First-principles data

At the r²SCAN shifted to the HSE06 gap with spin–orbit coupling level, Bi1 Ca2 O1 Sb1 Sr2 [No. 107] shows a theoretical onset energy in excess of the band gap Eg of 0.16 eV, a lowest photon energy with direct absorption coefficient α_dir ≥ 10 μm⁻¹ of 2.20 eV, a direct absorption coefficient at 589 nm of 8.0 per μm and an ideal solar cell efficiency η (thickness L = 0.5 μm, direct absorption) of 25.0 %. According to r²SCAN+rVV10, Ac2 Pa1 S6 Tl2 [No. 12] has a Pa-projected spin moment magnitude from a calculation with spin-orbit coupling of 0.82 Bohr magnetons and a total spin magnetization with SOC of 0.93 μB per formula unit. At the r²SCAN+U level, Fe1 Mg2 O6 Ru1 [No. 146] shows a bandgap pressure coefficient αP of -3.3 meV/GPa, a theoretical bandgap volume deformation potential αV of 0.60 eV, a theoretical aV (lowest direct gap) of 1.45 eV, a d ln M/d ln V of 0.28 and a bulk modulus B of 181 GPa. According to r²SCAN+U, Mg6 Mn1 O8 V1 [No. 123] has a bandgap pressure coefficient αP of 33.6 meV/GPa, a theoretical bandgap volume deformation potential αV of -5.63 eV, a d ln M/d ln V of 0.13 and a bulk modulus B of 168 GPa. According to r²SCAN+U shifted to the HSE06 gap, Ga4 Li1 O8 V1 [No. 12] has a n(589 nm) at 5° from the a axis of 1.90, an index of refraction at 589 nm almost perpendicular to the ab-plane of 1.95 and a refractive index at 589 nm for light polarized along b of 1.99. At the r²SCAN level, Al4 Ni1 Pd3 [No. 123] shows a modulus of rigidity of 63.3 GPa, a Young's modulus of 169 GPa, a Poisson coefficient of 0.34, a mass per unit volume of 7.42 g/cm3, a bulk modulus B of 173 GPa and a universal anisotropic index of 1.7. At the r²SCAN+rVV10 level, La4BBrCl4 [C2/m] shows an optical dielectric constant (real part, 633 nm) of 3.0 and an imaginary part of the relative permittivity at 633 nm of 3.4. According to r²SCAN, Ga6 Rh1 [No. 15] has a Rh 4d PDOS at EF (states/eV/Rh atom) of 0.41, a Ga 4s PDOS at EF (states/eV/Ga atom) of 0.084 and a Ga 4p PDOS at EF (states/eV/Ga atom) of 0.20.